Simulation summary

Compound; Space group; Case; Functional; Remark; Result
reaction Co(EtCp)2* → Co(cyclo[C(CHCH3)CHCHCHCH])(EtCp)* + H* on Al/Co-terminated CoAl(110); -; -; rev-vdW-DF2; this method puts whole depositions too far uphill; reaction energy (each species adsorbed separately) -0.79 eV
thermal ALD of Mo on Mo(110) from Mo(CH2CHCH2)Cp(CO)2, then O3, then H2; -; doses: 10 Pa for 2 s then 100 Pa for 10 s then 100 Pa for 10 s, with 5 s purges; a mean-field microkinetic model on optB88-vdW//rev-vdW-DF2 (worse than guessing on published processes); "this model missed its lab check; the precursor already loosens a ligand as it lands; the model has no sink for the precursor's carbon, so any that stays limits growth; saturation is unsure, as dense layers rebuild the surface; self-limited growth"; net Mo growth per cycle (400 °C) 1.1 atoms/nm²
F_O in amorphous In-Ga oxide (In:Ga = 3:1); -; averaged over 4 defect sites whose anion is coordinated to 3 In and 1 Ga, electron chemical potential at the CBM, atomic reservoirs ½F2 and ½O2; HSE; "a learned potential made the glass; not checked against measurements; some sites trap no further electrons"; formation energy (charge +1) -1.01 eV
methylated amorphous SiO2 (a model of SiOCH), with 2.8 Si-CH3 and 1.4 OH per nm²; -; "reaction O-[C3H9Si]* + TiBr4 → O-TiBr3* + [C3H9Si]Br at a full inhibitor layer of (dimethylamino)trimethylsilane (bound by SiMe3(NMe2) + H* → SiC3H9* + C2H7N; 0.7 per nm²), 1.45 nm² cell"; optB88-vdW//r²SCAN+rVV10; "not checked against measurements; one patch of a glass that a learned potential made; the slab may have a lower form"; "transition-state energy (relative to the separated reactants) 1.24 eV; activation barrier (from the adsorbed state) 1.93 eV; reaction energy (from the separated reactants to the adsorbed products) -0.36 eV; reaction energy (from the separated reactants to the separated products) 0.04 eV"
Si(110), with one H on each top Si atom; -; reaction Si-H* + AsH3 → Si-AsH2* + H2, 1.25 nm² cell; ωB97M-V//r²SCAN+rVV10; r2SCAN+rVV10 missed its lab check on barriers; "activation barrier (from the adsorbed state) 2.46 eV; transition-state energy (relative to the separated reactants) 2.27 eV"
freestanding (001)-oriented antipolar Pbca Hf0.5Zr0.5O2 thin film with a thickness of 6 cation layers; -; 10.0 x 5.2 x 5.1 Å reference cell for hkl, interleaved Hf and Zr planes, top and bottom surfaces each with 5 H2O adsorbed per 53 Å² cell; one-shot HSE06 on r²SCAN+rVV10 orbitals and geometries; "this method missed its lab check; some molecules are loosely bound and turn easily; sensitive to the arrangement of H; the k-mesh can miss a band edge"; ionisation energy (from the bulk band edge, mean of both faces) 7.31 eV
Sn at the (11-21)[1-100] symmetric tilt grain boundary in hcp Ru; -; on Ru sites, solute coverage 1.19 atoms/nm²; r²SCAN + Landauer transport; "this method missed its lab check on pure metals' clean boundaries; may not be converged"; "specific resistance added to the clean boundary's 0.117 fΩ m²; specific resistance 0.513 fΩ m²; mean electron reflection probability 44.5 %; Landauer conductance per area 0.8684 ×10¹⁵ S/m²"
reaction Ir(CH3C(O)CC(CH3)O)(acac)2* → Ir(acac)2* + CH3C(O)CC(CH3)O* on Ir(211); -; acac: acetylacetonate; rev-vdW-DF2; the barrier may be too low, as DFT didn't follow the whole path; "Ir-O distance in the transition state (breaking bond) 3.10 Å; magnitude of the transition state's imaginary frequency (rigid slab) 50 cm-1; net Bader charge on the adsorbate in the transition state -1.10 e; zero-point correction to the forward barrier -0.09 eV"
MgO; Fm-3m; vacancy of O, in its lowest form at each charge; HSE; "the supercell may bias an open shell's anisotropy; not checked against measurements"; "transition level above the valence band top at a hydrostatic volume change of -1.5% (+1/0) 3.772 eV; transition level above the valence band top at a hydrostatic volume change of +1.5% (+1/0) 3.782 eV; transition level above the valence band top at -2% biaxial strain in the (001) plane (+1/0) 3.711 eV; transition level above the valence band top at +2% biaxial strain in the (001) plane (+1/0) 3.752 eV; transition level above the valence band top at -1% strain under uniaxial stress along [110] (+1/0) 3.743 eV; transition level above the valence band top at +1% strain under uniaxial stress along [110] (+1/0) 3.735 eV"
reaction Rh(cod)(Cp)* → Rh(cod)* + (Cp)* on Rh(111); -; cod: 1,5-cyclooctadiene; RPBE//rev-vdW-DF2; "the path may rise further; only an estimate, as no saddle converged; the reactant is unbound in this method, so this means little"; activation barrier from the adsorbed reactant 0.60 eV
CH3CCH* ⟶ CH2CCH* + H* dissociation on the mixed Ru/Si-terminated (110) facet of RuSi (CsCl type); -; -; rev-vdW-DF2; -; "C-H distance in the transition state (breaking bond) 1.69 Å; magnitude of the transition state's imaginary frequency (rigid slab) 689 cm-1; net Bader charge on the adsorbate in the transition state -1.55 e; zero-point correction to the forward barrier -0.12 eV"
InGaZnO4; P2/m; Sn on Ga's site next to a vacancy of Zn, Ga and Zn ordered in rows, charge 0, spin 1/2, about C1 symmetry, nucleus: In with 6 O at 2.13 to 2.22 Å, 2.22 Å from the atom with the most spin, the lower in isotropic coupling's size of 2 such; HSE; "this charge is never the stable one; the isotropic part lacks core polarization"; "principal ¹¹⁵In hyperfine value (smallest in size) -168 MHz; principal ¹¹⁵In hyperfine value (middle in size) -171 MHz; principal ¹¹⁵In hyperfine value (largest in size) -173 MHz"
dissociative electron ionisation of an isolated InH3(NH3) molecule giving neutral InH2(NH3), H⁺ and 2 outgoing electrons; -; -; PBE0-D3(BJ)//ωB97X-D3(BJ); not checked against measurements; thermochemical threshold energy at 0 K 16.68 eV
monoclinic (P21/c) HfO2 with Y on 3.12% of the cation sites and Nb on 3.12% of the cation sites; -; stress-free, one quasi-random Hf30YNbO64 cell; r²SCAN; not checked against measurements; "shortest edge of the pseudocubic cell 5.119 Å; middle edge of the pseudocubic cell 5.187 Å; longest edge of the pseudocubic cell 5.298 Å"
bare (100) face of TiN; -; "reaction HfCl4 → HfCl3* + Cl* at a full inhibitor layer of pyridine (bound by pyridine → C5H4N* + ½ H2; 4.5 per nm²), 1.78 nm² slab cell, gas phase at 10 Pa"; transition-state theory on rev-vdW-DF2//r²SCAN+rVV10; "not checked against measurements; from a constrained structure, not a true saddle; other bonds change too; the inhibitors move aside, over an unknown barrier; the top may be a constrained point on the way into the layer; with estimated vibrations"; "Arrhenius activation energy of the reaction from the adsorbed state (250 °C) 1.90 eV; log10 of the rate constant of the reaction from the adsorbed state in s⁻¹ (250 °C) -5.3; log10 of the reverse rate constant in s⁻¹ (250 °C) 1.3; log10 of the forward rate per site in s⁻¹, ignoring the reverse reaction (250 °C) -15.6"
amorphous MoO3 with 4.1 OH/nm² (model of the native oxide on Mo); -; reaction HfCp2Cl2 → Hf(C5H5)2Cl* + Cl* (HfCp2Cl2 = dichlorobis(cyclopentadienyl)hafnium), 1.46 nm² slab cell, gas phase at 10 Pa; transition-state theory on r²SCAN+rVV10; "this method missed its lab check on sticking probabilities; a higher saddle may lie on the way; no saddle was found; one patch of a glass that a learned potential made; the product can fall back, so it assumes a further step that takes 1 s; with estimated vibrations"; "log10 of the net rate per site in s⁻¹, ignoring competing reactions (150 °C) -0.2; log10 of the net rate per site in s⁻¹, ignoring competing reactions (250 °C) -3.0; log10 of the net rate per site in s⁻¹, ignoring competing reactions (350 °C) -4.8; log10 of the net rate per site in s⁻¹, ignoring competing reactions (450 °C) -6.2"